Computed values

Task: estimate the DFT-HSE06 result for TiRh4Zn2Ge [P4/mmm] (remark: doubtful: it includes the strain energy of another functional's geometry).
Answer: ΔE_f -0.9 eV/atom

Task: estimate the DFT-PBEsol result for Hf2Rh2AsP [P-4m2].
Answer: minimum optical phonon frequency ω_min at the Γ point (imaginary modes negative) 113.2 1/cm

Task: estimate the PET-MAD-S 1.6 (machine-learned potential) result for CsNaCdS2 [P3m1].
Answer: C44 19.33 GPa, ν (Hill average) 0.272, longitudinal wave velocity of the polycrystalline aggregate 3.651 km s⁻¹, transverse sound velocity v_t of the polycrystalline aggregate 2.044 km s⁻¹ and Debye temperature Θ_D from the average sound velocity 222.0 K

Task: estimate the DFT-PBEsol result for CdCo3Ge2 [P6/mmm].
Answer: electronic DOS in a window of about ±0.2 eV centered on the Fermi energy 0.891 states/eV per atom, G_H 80.05 GPa, Young's modulus (Voigt–Reuss–Hill average) 205.6 GPa, C11 262.5 GPa, C12 107.6 GPa and C13 107.6 GPa

Task: estimate the rVV10 result for InGa2TeSe2 [P3m1] (+3.6% biaxial strain parallel to (0001)).
Answer: volume 31 Å^3/atom

Task: estimate the DFT-PBEsol result for Li2O [P42/mnm] (+1% biaxial strain in the (001) plane).
Answer: minimum optical phonon frequency ω_min at the Γ point (imaginary modes negative) 153.7 1/cm, lattice thermal conductivity perpendicular to the c axis at room temperature 15.58 W/m-K and κ_ph ∥ c at room temperature 27.04 W/m-K

Task: estimate the DFT (LDA) result for L12 PtPd3 [Pm-3m] (remark: without LO-TO splitting).
Answer: highest phonon wavenumber at q = 0 (without LO–TO splitting) 232 1/cm

Task: estimate the PET-OMat-S+D3(BJ) (machine-learned potential) result for Al2SeS [Cm].
Answer: ΔE_f -0.7 eV/atom

Task: estimate the PET-OMAD-S (machine-learned potential) result for Au3BiTe4 [C2/m] (on the lattice of Ag3BiTe4) (remark: without LO-TO splitting).
Answer: highest phonon wavenumber at q = 0 (without LO–TO splitting) 161 1/cm

Task: estimate the DFT-HSE06 result for Zr2SbP [P63/mmc].
Answer: volume 21 Å^3/atom

Q: What does WC give for K2ZrH6 [P-62m] (remark: without LO-TO splitting)?
A: The highest phonon wavenumber at q = 0 (without LO–TO splitting) is 1382 1/cm.

Task: estimate the rVV10 result for BiAs3S2Te4 [R3m].
Answer: minimum optical phonon frequency ω_min at the Γ point (imaginary modes negative) -72.03 1/cm

Q: What does DFT-PBEsol give for RbPbI3 [I4/mcm] (with the lattice vectors of CsPbI3) (remark: without LO-TO splitting)?
A: The highest phonon wavenumber at q = 0 (without LO–TO splitting) is 112 1/cm.

Task: estimate the HSE12s result for Sr2RuAlO6 [Fm-3m] (+1% biaxial strain parallel to (001)) (remark: not the ground state).
Answer: calculated VBM–CBM gap 2.3 eV

Task: estimate the r2SCAN+rVV10 result for SrMgMnPt2 [I-4m2] (remark: not the ground state).
Answer: electronic DOS in a window of about ±0.2 eV centered on the Fermi energy 0.358 states/eV per atom, near-E_F spin polarization -22.02 % and largest local magnetic moment (spin contribution) 4.131 μ_B

Task: estimate the DFT-PBEsol result for Pt3Cd [P4/mmm].
Answer: Debye temperature Θ_D from the average sound velocity 248.1 K

Q: What does AM05 give for Ti2AlRh [P4/mmm]?
A: The volume is 15 Å^3/atom.

Q: What does DFT-HSE06 give for ScHfIr2 [Cmmm]?
A: The electronic DOS in a window of about ±0.2 eV centered on the Fermi energy is 0.267 states/eV per atom and the mean carrier speed at the Fermi energy is 8.092 10⁵ m/s.

Q: What does DFT-PBEsol give for Ir4Ga3Al [P4/mmm]?
A: The volume is 14 Å^3/atom.

Task: estimate the r2SCAN-L result for Fe6BSi2 [P-62m].
Answer: magnetic moment 1.4 μ_B/atom

Q: What does DFT-r2SCAN give for fluorite-type HgF2?
A: The maximum phonon frequency at Γ (simulation cell) is 245.3 1/cm.

Task: estimate the PET-OMat-S+D3(BJ) (machine-learned potential) result for stannite Cu2ZnSiTe4 [I-42m].
Answer: minimum optical phonon frequency ω_min at the Γ point (imaginary modes negative) 47.72 1/cm

Q: What does SCAN give for CuAl7 [P-1]?
A: The electronic DOS in a window of about ±0.2 eV centered on the Fermi energy is 0.336 states/eV per atom.

Task: estimate the vdW-DF3-opt2 result for SnSi3 [Cm].
Answer: calculated VBM–CBM gap 0.3 eV